Calculations on a neutral Ga-site vacancy (VGa) (12-fold site) in IrGa$_{2}$ (space group P$\bar{6}$2m) (27-atom simulation cell) with HISS yield a density of states within about 0.4 eV of the Fermi level of 0.239 states/eV per atom. With r²SCAN+D3(BJ), we obtain for a S-on-As substitution (SAs) (site 1 of 2) in Ga$_{3}$NPAs (space group Cm) (1 out of 6) a density of states within about 0.4 eV of the Fermi level of 0.086 states/eV per atom. Calculations on an As-on-P substitution (AsP) in hexagonal Cu$_{3}$P (1 out of 6) with r2SCAN meta-GGA yield a density of states within about 0.4 eV of the Fermi level of 0.138 states/eV per atom. With HSEsol, we obtain for WCr$_{4}$ (space group I4/m) a density of states within about 0.4 eV of the Fermi level of 0.437 states/eV per atom. Calculations on HfTa$_{2}$C$_{2}$ (space group Immm) with rev-vdW-DF2 yield a density of states within about 0.4 eV of the Fermi level of 0.317 states/eV per atom. With r2SCAN meta-GGA, we obtain for a neutral Be-site vacancy (VBe) (14-fold site) in Be$_{12}$Nb (space group I4/mmm) (52-atom simulation cell) a density of states within about 0.4 eV of the Fermi level of 0.209 states/eV per atom. Calculations on a neutral Sn vacancy (next to 12 Cu and 4 Sn) in ScCu8Sn3 (space group P3m1) (36-atom cell) with r2SCAN meta-GGA yield a density of states within about 0.4 eV of the Fermi level of 0.338 states/eV per atom. With BEEF-vdW, we obtain for a Pt-on-Ni substitution (PtNi) in Ti$_{4}$Ni$_{2}$O (space group Fd$\bar{3}$m) (1 out of 8) a density of states within about 0.4 eV of the Fermi level of 1.057 states/eV per atom, a spin polarisation near the Fermi level of 5.07 %, a net spin moment of the cell of 4.33 μB and a largest spin moment on one atom of 0.269 μB. Calculations on Nb$_{2}$TiVS$_{8}$ (space group Cmmm) with optB86b-vdW+U yield a density of states within about 0.4 eV of the Fermi level of 0.593 states/eV per atom. With AM05, we obtain for a neutral native Al interstitial (Al$_{\mathrm{i}}$) in Pt$_{2}$NiAl$_{3}$ (space group R3m) (24-atom simulation cell) a density of states within about 0.4 eV of the Fermi level of 0.423 states/eV per atom. With r²SCAN+rVV10, we obtain for a Li-on-Cu substitution (LiCu) (site 2 of 3) in Y$_{6}$CoCu$_{5}$ (space group C2/m) (1 out of 10) a density of states within about 0.4 eV of the Fermi level of 0.662 states/eV per atom. With DFT (PBEsol), we obtain for TaIr (space group Pmma) a density of states within about 0.4 eV of the Fermi level of 0.765 states/eV per atom. Calculations on LaCuAl$_{3}$ (space group Fmm2) with HSE06 hybrid DFT yield a density of states within about 0.4 eV of the Fermi level of 0.231 states/eV per atom. Calculations on Co substituting for Cu in CaMg2Cu2 (space group I4/mmm) (1 in 10) with r²SCAN+rVV10 yield a density of states within about 0.4 eV of the Fermi level of 0.478 states/eV per atom. With r²SCAN+SOC, we obtain for Ca$_{4}$Au$_{2}$Ge (space group R$\bar{3}$m) a density of states within about 0.4 eV of the Fermi level of 0.378 states/eV per atom. With r2SCAN meta-GGA, we obtain for Y substituting for Ba in BaMg2Si2 (space group I4/mmm) (1 in 5) a density of states within about 0.4 eV of the Fermi level of 0.320 states/eV per atom.